Calculated properties

1. BeMgGe2As4 (space group I-42m): r2SCAN+SOC ΔE_f -0.26 eV/atom
2. YLaSb2B2N2 (space group P4mm, no. 99): LDA ΔE_f -0.50 eV/atom
3. ScCaS2 (space group P4/mmm, no. 123): PET-MAD-S 1.6 (machine-learned potential) ΔE_f -2.19 eV/atom
4. PbSrS2O8 (space group P-3m1, no. 164): PBEsol ΔE_f -1.87 eV/atom
5. AuGeTaO5 (space group C2/c, no. 15): optB88-vdW (remark: doubtful: it includes the strain energy of another functional's geometry) ΔE_f -1.89 eV/atom
6. RbSbO2 (space group C2/c, no. 15): MS0 ΔE_f -1.63 eV/atom
7. Cu5YAs (space group P4/mmm, no. 123): r2SCAN ΔE_f 0.11 eV/atom
8. AgY3Mg2 (space group P4/mmm, no. 123): PET-OMat-S (machine-learned potential) ΔE_f -0.18 eV/atom
9. Be2BaAs2 (space group I4/mmm, no. 139): HSE06 (remark: doubtful: it includes the strain energy of another functional's geometry) ΔE_f -0.76 eV/atom
10. Heusler SnPd2Hf (space group Fm-3m, no. 225): vdW-DF3-opt2 ΔE_f -0.71 eV/atom
11. Nb2ZrHf3N6 (space group P-6m2, no. 187): LDA (remark: doubtful: it includes the strain energy of another functional's geometry) ΔE_f -2.14 eV/atom
12. CsCaSb (space group P4/nmm): HSE06 ΔE_f -0.93 eV/atom